{"compound": "K4BeAsP", "space_group": "R3m", "method": "PET-OMat-S (machine-learned potential)", "elastic tensor component C44 [GPa]": 4.67, "Poisson's ratio (Voigt–Reuss–Hill average)": 0.288, "polycrystalline P-wave velocity [km/s]": 3.784, "shear sound speed (polycrystalline) [km/s]": 2.063, "Θ_D (elastic) [K]": 211.6}